DFT results

r²SCAN run on cubic copper (space group Fm-3m, cubic), Ti-Cl complex formed by replacing two Cu atoms with one Ti and one Cl, 108-site supercell, 4.00 Å apart, on lattice sites 3.57 Å apart, sharing no host neighbours finished: shortest Cl-Cu distance = 2.40 Å, displacement of Cl off the lattice site = 0.39 Å